PBE gives Hf3W3Ga2 (R32, no. 155) ((0001) in-plane biaxial strain of +0.5%) a density of states within about 0.2 eV of the Fermi level of 1.029 states/eV per atom, an energy relative to the unstrained cell of 0.515 meV/atom and a mean in-plane stress, positive in tension of 1.101 GPa.

optB88-vdW predicts that TaTi2N3 (R32, no. 155) has a density of states within about 0.2 eV of the Fermi level of 0.757 states/eV per atom.

PBEsol predicts that ordered Zr0.5Ti0.5S2 (P4/nbm, no. 125) has a calculated band gap of 0.21 eV.

r2SCAN gives BaSrZr2O6 (Amm2, no. 38) (starting from the Amm2 structure) (remark: doubtful: it includes the strain energy of another functional's geometry) an energy of formation of -3.61 eV/atom.

r2SCAN predicts that PbSiCSn (P3m1, no. 156) (remark: doubtful: the average over energy may be far from the value at the Fermi level itself, and can even change the other way) has a density of states within about 0.2 eV of the Fermi level of 0.269 states/eV per atom.

r2SCAN gives KNaF2 (R-3m) a calculated band gap of 7.00 eV.

LDA gives calcium difluoride (Fm-3m, no. 225) (+2% (001) biaxial strain, out-of-plane dimension fixed) a calculated band gap of 6.44 eV. Experimentally, unstrained CaF2 (Fm-3m) has a band gap of 12.1 eV.

LDA (VWN) predicts that ordered Hf0.5Ti0.5Si (Cmmm, no. 65) (remark: doubtful) has a mean Fermi velocity of 3.921 10⁵ m/s.